Calculated properties

compound, symmetry, system, functional, remark, result
Al4AsP2Sb, Cm, -, GGA-PBE, -, average volume per atom 23.6 Å^3/atom
trigonal NiCuSb2, "P-3m1, no. 164", -, LDA, doubtful: it includes the strain energy of another functional's geometry, E_f -0.17 eV/atom
rhombohedral InGaSbAs(11-20) surface, "R3m, no. 160", 6.5 Å thick, GGA-PBEsol, -, average nearest-neighbor distance ⟨d_NN⟩ 2.541 Å; film thickness measured between the outermost atomic centers 4.856 Å; shortest interatomic contact 2.420 Å
triclinic SnGe3Si8, "P1, no. 1", -, GGA-PBE, doubtful: it includes the strain energy of another functional's geometry, E_f 0.05 eV/atom
RhIr3O8, Cmmm, "Cl substituting for O (site 2 of 3), 1 in 16", GGA-PBEsol, -, density of states N(E) averaged over approximately E_F ± 0.4 eV 0.493 states/eV per atom
orthorhombic Al3BN4, "Cmc21, no. 36", "neutral copper interstitial, 32-atom supercell", HSE, -, calculated max. energy gap near E_F 2.662 eV; calculated highest occupied to lowest unoccupied eigenvalue gap 0.817 eV; total spin moment per cell 1 Bohr magnetons; largest on-site spin moment 0.060 Bohr magnetons
tetragonal LiI3O8, "P-4, no. 81", -, GGA-PBE, -, calculated electronic band gap 3.04 eV
trigonal GaAl3N3P(11-20) surface, "P3m1, no. 156", 8.2 Å thick, GGA-PBEsol, -, calculated electronic band gap 0.98 eV
orthorhombic Cd4SSe3, "Pmm2, no. 25", -, PET-OMat-S+D3(BJ) (machine-learned potential), -, E_f -0.58 eV/atom
orthorhombic W2MoVS8, "Pmm2, no. 25", "bismuth dopant on a tungsten site (site 2 of 2), substitution level 1/4", PBE+D3(BJ), "doubtful: the average over energy may be far from the value at the Fermi level itself, and can even change the other way", density of states N(E) averaged over approximately E_F ± 0.4 eV 0.269 states/eV per atom
tetragonal VNbO4(100) surface, "P-421m, no. 113", 9.4 Å thick, GGA-PBEsol, -, vacuum work function 5.25 eV
LaYO3, R32, "(10-10) surface, 5.2 Å film", r²SCAN, -, average nearest-neighbor distance ⟨d_NN⟩ 2.199 Å; film thickness measured between the outermost atomic centers 4.463 Å; shortest interatomic contact 2.077 Å